Simulation summary

aluminium nitride (AlN) (space group P63mc, No. 186), aluminum recoil atom, wurtzite structure, bonded to 4 N, 192-atom cell at 0 K, kicked along [-0.52 1 -0.48 0.13], 41° from pointing at a bonded neighbour, on a line that passes 0.4 Å from the Al atom 3.1 Å ahead, one trajectory after a recoil of 61.6 eV | r²SCAN molecular dynamics | recoil atom displacement after 36.14 fs 3.30 Å | recoil atom displacement after 54.12 fs 3.47 Å | recoil atom displacement after 80.07 fs 3.66 Å | recoil atom displacement after 121.36 fs 3.88 Å | recoil atom displacement after 182.47 fs 3.72 Å | recoil atom displacement after 271.26 fs 4.21 Å
diamond-cubic germanium, P–S complex (PGe–SGe), at the measured lattice, charge +1, C3v symmetry, local vibrational mode: the 2nd highest of 2, 2-fold degenerate | r2SCAN | harmonic frequency ω 311 cm-1 | harmonic wavenumber for a supercell of 64 lattice sites with single-k-point sampling 307 cm-1 | harmonic wavenumber ω for the ³⁴S-labeled defect (³⁴S replacing its own ³²S) 306 cm-1
S-substituted polar orthorhombic ZrO2 (Pca2_1) with S on 1.56% of the anion sites, stress-free, Zr32O63S cell | HSE06 (remark: not checked against measurements) | one third of the trace of the optical dielectric tensor 4.79
Cu substituting for Al at the coincidence interface of RuAl(110) with Si-terminated 3C-SiC(111), one solute atom per 1.64 nm², matched at 13:20 surface cells, rotated by 16.1°, SiC strained by 0.8% and -1.3% | r2SCAN (remark: not checked against measurements; an idealized interface, with no sites tried inside the SiC; the host has moments that may be an artifact) | energy to move a solute from a substitutional site in bulk RuAl to the RuAl fracture surface (negative if bound) -0.28 eV
wurtzite zinc monoxide (space group P63mc, No. 186), Ag–Al complex (AgZn–AlZn), charge +1, spin 1/2, about C1 symmetry, nucleus: Zn with 4 O at 1.96 to 1.98 Å, 3.15 Å from the atom with the most spin | PBEsol on HSE06 geometries (remark: the isotropic part lacks core polarization) | isotropic hyperfine coupling constant of ⁶⁷Zn -4.97 MHz | ⁶⁷Zn dipolar hyperfine coupling T (A∥ = a_iso + 2T) -1.94 MHz
CH2CH(CH2)NH* → CH2CH(CH2)N* + H* on the Al-terminated NiAl(100) surface | rev-vdW-DF2 (remark: not checked against measurements) | ΔE of reaction with adsorbates at infinite separation 0.30 eV
zinc blende ZnO with Na on 8.33% of the cation sites and Ga on 8.33% of the cation sites, stress-free, one quasi-random Zn40Na4Ga4O48 cell | PBEsol (remark: not checked against measurements) | E − E_wz 1.0 meV per formula unit
layered hexagonal (held flat) ZnS with Mg on 50% of the cation sites, stress-free, one quasi-random Zn24Mg24S48 cell | HSE06 on r²SCAN+rVV10 geometries (remark: this method missed its lab check) | calculated bandgap (counting any defect levels) 2.92 eV
gallium zinc oxide (amorphous, 2 Ga per 1 Zn), O atom (bonded to 3 Ga at 1.86 to 1.95 Å) (the higher in coupling of 2 such), defect-free, quenched sample 5 | LAK on r²SCAN geometries (remark: such values missed their lab check; a learned potential made the glass) | ¹⁷O quadrupolar coupling constant C_Q 5.72 MHz
gas-phase ligand exchange between IrCl3 and SiH2Cl2 to form IrHCl2 and SiHCl3 | transition-state theory with Eckart tunneling on ωB97M-V//ωB97X-D3(BJ) (remark: not checked against measurements; overstated, as the saddle lies below the reactants; strong spin-orbit coupling is left out) | base-10 logarithm of the high-pressure-limit probability of reaction per collision at 100 °C 0.0 | base-10 logarithm of the high-pressure-limit probability of reaction per collision at 200 °C -0.1 | base-10 logarithm of the high-pressure-limit probability of reaction per collision at 300 °C -0.7 | base-10 logarithm of the high-pressure-limit probability of reaction per collision at 400 °C -1.4
F-43m GaAs containing 3.4×10²⁰ cm⁻³ of Ca_Ga defects (1.56% of Ga sites), periodic array of neutral dopants, at the undoped r2SCAN lattice, no spin-orbit coupling | LAK on r²SCAN geometries (remark: not checked against measurements) | depth of E_F below the valence-band edge for rigid undoped-host bands with the same hole count 0.141 eV | density of states at the Fermi energy for a rigid-band model of the pristine host with equal hole density 3.7e+21 per eV per cm³
TaF5 + BBr3 → TaBrF4 + BBr2F ligand-exchange transition state in the gas phase, singlet path | ωB97X-D3(BJ) | imaginary frequency magnitude 215 cm-1 | overall charge on the first reactant's atoms by Hirshfeld (stockholder) partitioning -0.12 e
the reaction N2H4* → NH2NH* + H* on Rh(111) precovered with 1.9 (MeCp) per nm², 1.57 nm² cell | r²SCAN+rVV10//rev-vdW-DF2 (remark: the same calculation in rev-vdW-DF2 missed its lab check on clean surfaces' barriers; any barrier to entering the layer is left out; the slab's lower magnetic state isn't used) | TS energy vs. gas-phase reactant -0.56 eV
amorphous oxide with a metal composition of In:Ga:Zn = 10:1:1, In atom (bonded to 5 O and 1 H; to 6 O without the defect; 2.14 Å from the defect) at an O vacancy holding one H (charge +1; as H on metal; the missing O was bonded to 3 In and 1 Ga; nearest metals Ga at 1.8 Å, In at 2.2 Å, In at 2.5 Å, In at 2.8 Å and In at 3.6 Å) | HSE06 on r²SCAN geometries (remark: such values missed their lab check, which had only other elements; a learned potential made the glass; the structure isn't a minimum in HSE06) | ¹¹⁵In NMR quadrupolar coupling parameter C_Q -214 MHz
a shorted capacitor of tetragonal (P4mm) KNbO3 (001) between Ru-ended RuAl(001) electrodes, 16 cation planes thick, ending in NbO2 below and KO above, CsCl-type RuAl strained to fit the film, abrupt single-domain model, polarized away from the top interface | r²SCAN+rVV10 (remark: not checked against measurements; the electrode is strained by up to 5.8%) | out-of-plane strain at the film centre with respect to bulk constrained to the same in-plane lattice -0.5 %
amorphous oxide with a metal composition of In:Ga:Zn = 5:1:6, O atom (neighbours In at 2.11 Å (which has 5 O), In at 2.17 Å (5 O), In at 2.20 Å (5 O)), defect-free, quenched sample 6, 1 eV broadening, energy scale calibrated to ZnO's measured peak | LAK with a full core hole on r²SCAN geometries (remark: not checked against measurements; a learned potential made the glass) | X-ray absorption cross-section σ at O K-edge peak 1 of 3 1.02 Mb | O K-edge absorption cross section at the 2nd of 3 peaks 0.75 Mb | O K-edge absorption cross section at the 3rd of 3 peaks 0.44 Mb
bare Si(100), with buckled dimers (p(2×2)), one impact of a neutral 50 eV Ar atom, incident at 55° from the normal, on a line that passes 1.52 Å from Si 0.7 Å below the top and 1.34 Å from Si 1.4 Å below the top, slab at 0 K, depths below the host's highest atom, negative above it | r²SCAN molecular dynamics (remark: one trajectory, not a mean) | nearest-neighbor distance d_NN of the projectile at 26 fs 2.38 Å | nearest-neighbor distance d_NN of the projectile at 30.2 fs 1.95 Å | nearest-neighbor distance d_NN of the projectile at 48.4 fs 1.61 Å | nearest-neighbor distance d_NN of the projectile at 51.8 fs 1.42 Å | nearest-neighbor distance d_NN of the projectile at 98.7 fs 2.74 Å | nearest-neighbor distance d_NN of the projectile at 179.8 fs 3.20 Å
amorphous In-Ga-Zn oxide (In:Ga:Zn = 1:1:4), Zn atom (bonded to 5 O at 1.90 to 2.43 Å), defect-free, quenched sample 5 | LAK on r²SCAN geometries (remark: such values missed their lab check; a learned potential made the glass) | QCC C_Q for Zn-67 29.0 MHz
CH2CH(CH2)O* + O* -> CH2CH(CH)O* + OH* on Ir (100) | RPBE//rev-vdW-DF2 | energy barrier measured from the isolated adsorbed reactants 1.05 eV
inward diffusion of F at the N-terminated ε-TaN(10-11) surface, the most weakly bound atom of an adsorbed layer of 4.8 F atoms/nm² (4 per cell), with the others left on the surface, from its most stable site on the surface to that up to 2.15 Å deep | rev-vdW-DF2 (remark: not checked against measurements; the saddle leads to a state with a displaced host atom) | overall electronic energy barrier (w/o ZPVE) 4.56 eV | ZPE correction to E_a -0.02 eV | frequency prefactor evaluated at 300 °C 7.9e+12 s⁻¹
LaCl3(s) (space group P63/m), etch reaction LaCl3(s) + 3 H2O(g) → La(OH)3(g) + 3 HCl(g) | ωB97M-V//r²SCAN+rVV10 (remark: only r2SCAN+rVV10 has a lab check's verdict) | ΔE_rxn per atom removed (overall reaction) 5.73 eV
amorphous oxide with a metal composition of In:Ga:Zn = 1:3:2, Zn atom (bonded to 4 O at 1.94 to 2.06 Å), defect-free, quenched sample 8 | LAK on r²SCAN geometries (remark: such values missed their lab check; a learned potential made the glass) | QCC C_Q for Zn-67 -18.7 MHz
a regular Zr-O bond near the interface of orthorhombic Hf0.5Zr0.5O2(100) on amorphous SiO2, 0.6 Å into the orthorhombic Hf0.5Zr0.5O2 from interface 1, total charge 0, reaction: Zr-O + H2 → Zr-H + H-O | r²SCAN + transition-state theory with a kT/h prefactor (remark: one path at one site in one model; not checked against measurements) | log10 of the ZPE-corrected forward rate constant in s⁻¹ at 125 °C -8.5 | log10 of the ZPE-corrected forward rate constant in s⁻¹ at 400 °C 0.4 | log10 of the reverse-reaction rate per second with zero-point vibrational energy correction, 125 °C 3.8 | log10 of the reverse-reaction rate per second with zero-point vibrational energy correction, 400 °C 7.8
bond scission of adsorbed SiCl2OH that gives SiCl2* and OH* on the Si-terminated (110) surface of Mo5Si3 | RPBE//rev-vdW-DF2 | barrier height from the adsorbed reactant to the transition state 0.44 eV
a-Al2O3 with 7.2 F atoms/nm², etch step HF(g) → F (on 1 Al) + H (on 1 O), with the surface's O-Al and O-Al parted (HF splitting its H-F bond, starting over Al and O), 1.11 nm² cell | r²SCAN+rVV10 (remark: one patch of a glass that a learned potential made; the surface is metastable, as it has a lower form; charges from the smooth valence density) | net Bader charge on the atoms originating from the gas at the transition state -0.08 e | combined Bader charge of the atoms originally in the gas phase, with the products still adsorbed -0.14 e
hexagonal gallium mononitride, P–H complex (P_N–H_i), net spin 1 μB at charge 0 and 0 μB at charge -1, in a metastable form at charge -1 | HSE06 (remark: one charge is never the lowest (negative U)) | (0/1−) level relative to the valence band maximum 2.38 eV | (0/1−) level's depth below the conduction band minimum 0.83 eV
perovskite-phase CaTiO3 with 1 magnesium and 1 tungsten co-substituted for titanium in every 8 formula units, lowest arrangement found, stress-free, space group P1, pseudocubic axes a ≤ b ≤ c | LDA (remark: the same calculation in r2SCAN+rVV10 missed its lab check; the cell is polar, so this may be a frozen ferroelectric's response) | ω_soft (E ∥ a) 71 cm-1 | soft-mode frequency ω_s in the b direction 96 cm-1 | soft-mode frequency along the c axis 74 cm-1 | soft-mode dielectric strength normalised to the sum over all polar phonons (E ∥ a) 0.35 | relative contribution of the soft mode to the lattice dielectric constant along b 0.43 | c-axis soft-mode contribution normalized to the c-axis ionic dielectric constant 0.14
bare Mo(211), 0.97 nm² cell | RPBE//r²SCAN+rVV10 (remark: r2SCAN+rVV10's magnetism here may be an artefact) | electron work function 3.93 eV
silicon nitride wet-etch step in which water, aided by H3PO4, cleaves the Si-N bond of the model cluster Si(OH)3-NHSiF3 in aqueous solution, 3 further explicit waters, etchant at 1 mol/L, associative path | LC-ωPBE-D3(BJ)/SMD//B3LYP-D4 (remark: this method missed its lab check) | Gibbs free energy of the reactant complex relative to the separated reactants at 25 °C 14.6 kJ/mol | free energy of TS1 (Si–O formation with H transfer) relative to the isolated reactants at 25 °C 73.4 kJ/mol | G_rel of the 1st intermediate (adduct, T = 25 °C, referenced to separated reactants) 59.9 kJ/mol | G_rel of intermediate 2 (adduct, 25 °C, reference: reactants at infinite separation) 47.5 kJ/mol | product-complex free energy at 25 °C, referenced to the free reactants 1.7 kJ/mol
aqueous cleavage of the In-O bond of In(OH)2(H2O)-OZn(OH)(H2O)2 (a cluster model of an oxide of In, Ga, Zn or Sn, such as IGZO or ITO) by oxalic acid, 3 further explicit waters, etchant at 1 mol/L, a path on which the metal first binds the new group | r²SCAN-D4/SMD//B3LYP-D4 (remark: this method missed its lab check; a structure keeps a stray imaginary mode; includes the metal's uptake of water; the metal may hold too few waters; forms with a further bridge, which can be much lower, were left out) | product-complex free energy at 25 °C, referenced to the free reactants -104.9 kJ/mol
rock salt lead monosulfide, W replacing Pb (WPb) | DD-RSH-CAM (remark: a further charge may be stable; this method missed its lab check) | lowest stable charge state 0.00 e
clean copper (100) surface, ordered monolayer of the carboxylic acid C12H22O2 (R-COOH → RCOO* + ½ H2, R = undec-10-enyl), 3.94 molecules per nm², 1 per cell | r²SCAN+rVV10 on rev-vdW-DF2 geometries (remark: this kind of calculation missed its lab check; such changes were mostly too negative) | work function change upon coating -0.51 eV